Calculated properties

DFT (LDA) run on LaNaSe2 [R-3m, no. 166] finished: effective mass of electrons = 0.55 mₑ
DFT (r2SCAN) run on GaAl2BN4 [Pm] finished: effective mass of electrons = 0.41 mₑ
DFT (r2SCAN) run on Cs2PdO2 [Cmc21] finished: effective mass of electrons = 1.26 mₑ
WC run on InY2RbS4 [P-6m2, no. 187] (remark: doubtful) finished: effective mass of electrons = 0.77 mₑ
r²SCAN+SOC run on CaMgGe2P4 [I-4, no. 82] finished: effective mass of electrons = 0.27 mₑ
DFT (PBEsol) run on YLiOS [P4/nmm, no. 129] finished: effective mass of electrons = 0.43 mₑ
DFT (PBEsol) run on MgCaAsBr [P4/nmm, no. 129] finished: effective mass of electrons = 0.35 mₑ
DFT (r2SCAN) run on Pb3CaF8 [Pm-3m, no. 221] finished: effective mass of electrons = 1.86 mₑ
r²SCAN+D3(BJ) run on Hf2N2AtBr [C2/c, no. 15] finished: effective mass of electrons = 0.45 mₑ
DFT (r2SCAN) run on InAlGa2Sb4 [Amm2] finished: effective mass of electrons = 0.04 mₑ
DFT (r2SCAN) run on SrBaLi2As2 [P-3m1, no. 164] finished: effective mass of electrons = 0.47 mₑ
DFT (r2SCAN) run on RhAgCs2F6 [Fm-3m, no. 225] finished: effective mass of electrons = 0.97 mₑ